Simulation summary

vanadium iridium germanide (V$_2$Ir$_2$Ge$_9$) (space group Imm2)
functional: r²SCAN
magnetic moment: 0.00 μB per atom

Sr2MgTeO6 (space group I4/m)
functional: PBE0
magnetic moment: 0.00 μB per atom

Sr$_2$RuC$_{18}$H$_{18}$Br$_2$Cl$_4$ (space group P$\bar{1}$)
functional: r2SCAN+rVV10
magnetic moment: 0.00 μB per atom

barium molybdenum oxide (Ba$_2$MoO$_4$) (space group I4/mmm)
functional: r²SCAN
magnetic moment: 0.00 μB per atom

CdCl$_6$Ga$_2$Hg$_3$S$_2$ (space group P$\bar{1}$)
functional: HSEsol
magnetic moment: 0.00 μB per atom

cadmium indium tin oxide (CdIn$_2$SnO$_6$) (space group R3)
functional: HSE
magnetic moment: 0.00 μB per atom

lutetium scandium oxide (Lu$_3$ScO$_6$) (space group Ia$\bar{3}$)
functional: r²SCAN
magnetic moment: 0.00 μB per atom

O$_{10}$Po$_2$Ti$_3$ (space group C2/c)
functional: r²SCAN
magnetic moment: 0.00 μB per atom

AgF (space group Pm-3m)
functional: r2SCAN+rVV10
magnetic moment: 0.00 μB per atom

copper titanium oxide (Cu$_3$TiO$_4$) (space group P2/m)
functional: r2SCAN+U
magnetic moment: 0.00 μB per atom

As$_2$Ga$_2$O$_9$Rb$_2$ (space group P$\bar{1}$)
functional: r²SCAN
magnetic moment: 0.00 μB per atom

Li$_2$MgNb$_2$O$_8$Ta$_2$ (space group P2/m)
functional: r²SCAN
magnetic moment: 0.00 μB per atom

Y-Sc-Al compound YSc$_2$Al$_9$ (space group Cmmm)
functional: r²SCAN
magnetic moment: 0.00 μB per atom

Hg$_3$Se$_2$Te (space group Cc)
functional: r2SCAN+rVV10
magnetic moment: 0.00 μB per atom

Br$_2$CdSe$_2$Zn$_2$ (space group P$\bar{4}$m2)
functional: r²SCAN
magnetic moment: 0.00 μB per atom

lithium platinum germanide (Li$_3$Pt$_4$Ge) (space group Im$\bar{3}$m)
functional: r²SCAN
magnetic moment: 0.00 μB per atom

CMgO$_3$Sc$_3$ (space group Pm$\bar{3}$m)
functional: r²SCAN
magnetic moment: 0.00 μB per atom

potassium lithium vanadium oxide (K$_2$LiVO$_4$) (space group C2/m)
functional: r²SCAN
magnetic moment: 0.00 μB per atom

Ba$_2$CsLaNi$_8$P$_8$ (space group P4/nmm)
functional: r²SCAN
magnetic moment: 0.00 μB per atom

potassium cadmium telluride (K$_2$Cd$_6$Te$_7$) (space group P4$_2$nm)
functional: r2SCAN+rVV10
magnetic moment: 0.00 μB per atom

Sr-Ni-In compound Sr$_4$NiIn (space group P$\bar{1}$)
functional: r²SCAN
magnetic moment: 0.00 μB per atom

beryllium boride (Be$_{13}$B$_6$) (space group C2/m)
functional: r²SCAN
magnetic moment: 0.00 μB per atom

Ca-Mg-Bi compound CaMg$_2$Bi$_2$ (space group P$\bar{3}$m1)
functional: HSE
magnetic moment: 0.00 μB per atom

TlInSe$_2$ (thallium indium diselenide) (space group Fd$\bar{3}$m)
functional: r²SCAN
magnetic moment: 0.00 μB per atom